Computed values

## Ni$_{5}$Ta in No. 216, +2.4% uniaxial strain along [111]
r2SCAN meta-GGA results
lattice constant a: 6.542 Å
density: 11.26 g/cm³
mean distance to the nearest neighbour: 2.422 Å
shortest distance from Ta to its first shell of neighbours: 2.686 Å
longest distance from Ta to its first shell of neighbours: 2.900 Å
mean transverse strain: -0.632 %

## NbKS$_{2}$ in No. 187
r2SCAN meta-GGA results
lattice constant a: 3.459 Å
lattice constant c: 7.772 Å
density: 4.044 g/cm³
mean distance to the nearest neighbour: 2.660 Å

## PdTi$_{5}$ in No. 65, +3% uniaxial strain along [100]
r2SCAN meta-GGA results
lattice constant a: 4.542 Å
lattice constant b: 13.87 Å
lattice constant c: 3.156 Å
density: 5.778 g/cm³
mean distance to the nearest neighbour: 2.735 Å
shortest distance from Pd to its first shell of neighbours: 2.696 Å

## InPt$_{2}$Zn in No. 25
DFT (PBEsol) results
lattice constant a: 2.882 Å
lattice constant b: 4.603 Å
lattice constant c: 4.761 Å
density: 14.99 g/cm³
mean distance to the nearest neighbour: 2.726 Å

## 2H-CuAlO2 in P63/mmc, -3.6% biaxial strain in the (11-20) plane
r2SCAN meta-GGA results
lattice constant a: 2.786 Å
lattice constant c: 10.89 Å
density: 5.405 g/cm³
mean distance to the nearest neighbour: 1.808 Å
shortest distance from O to its first shell of neighbours: 1.797 Å
longest distance from O to its first shell of neighbours: 1.895 Å
expt.: unstrained CuAlO2 (delafossite, 2H, P63/mmc): a = 2.863, c = 11.314 Å; unstrained CuAlO2 (rhombohedral, R-3m): density 5.104 g/cm³ (X-ray)

## BaCu4As2 in Cmmm, at 15 GPa
r2SCAN meta-GGA results
remark: doubtful: two programs disagree under PBEsol
lattice constant a: 3.947 Å
longest distance from Cu to its first shell of neighbours: 2.797 Å

## TiNbCN in I-4m2
r2SCAN meta-GGA results
lattice constant a: 4.367 Å
lattice constant c: 8.734 Å
density: 6.652 g/cm³
mean distance to the nearest neighbour: 2.151 Å

## Al$_{5}$C$_{3}$N in No. 186, +1% biaxial strain in the (0001) plane
r2SCAN meta-GGA results
lattice constant a: 3.322 Å
lattice constant c: 21.62 Å
density: 2.973 g/cm³
mean distance to the nearest neighbour: 1.930 Å
shortest distance from Al to its first shell of neighbours: 1.840 Å
longest distance from Al to its first shell of neighbours: 2.124 Å
expt.: unstrained Al5C3N (P63mc): density 3.039 g/cm³ (X-ray density, X-ray diffraction); unstrained Al5C3N (hexagonal, P63mc): a = 3.287, c = 21.634 Å